Within HISS, ordered Rb2Sn1.5Ge0.5SbBi (space group Cm) is found to have a hole effective mass mh* harmonically averaged over directions of 0.275 m_e and a Rb2Sn2SbBi–Rb2Ge2SbBi mixing energy (P3m1 endmembers as reference) of 9.660 meV per atom. Within GGA-PBEsol, ordered Ca3Al0.5Ga1.5As4 (space group P1) is found to have a hole effective mass mh* harmonically averaged over directions of 0.202 m_e, a VRH shear modulus G of 29.99 GPa, an E_Hill of 75.44 GPa, a highest Γ-point phonon frequency of the simulation cell of 341.4 cm⁻¹, a Ca3Al2As4–Ca3Ga2As4 mixing energy (C2/c endmembers as reference) of 0.098 meV per atom and a Poisson's ratio (Voigt–Reuss–Hill average) of 0.258. Within HISS, InPt2Zn (space group Pmm2) (constrained to the MgPt2In lattice) is found to have a lowest zone-centre optic mode frequency (negative when imaginary) of 23.99 cm⁻¹. ordered In0.25Ga0.75Sb0.25As0.75 (space group Pm) was studied in r²SCAN, where its E_form equals -0.31 eV per atom. SbSeCl (space group C2/m) (under biaxial strain of +3% in the (100) plane) was studied in r2SCAN+rVV10, where its atomic volume equals 28.4 Å³/atom. Within revTPSS, GeSi8C (space group R3m) (4 GPa) is found to have a density of states N(E) averaged over approximately EF ± 0.2 eV of 0.080 states/eV per atom. Within HSE, Hf3NbN4 (space group Pmm2) (remark: doubtful: it includes the strain energy of another functional's geometry) is found to have an E_form of -1.31 eV per atom. Within HISS, Al4WTi3 (space group C2/m) is found to have a density of states N(E) averaged over approximately EF ± 0.2 eV of 0.435 states/eV per atom.